SevenNet-0 (machine-learned potential) predicts that ZrHf$_3$O$_8$ (Amm2) has a mean atomic volume of 11.4 Å³/atom.
r2SCAN+D3(BJ) predicts that Al$_2$BiLaO$_6$ (P4/nbm) has a CBM effective mass of 0.59 m0.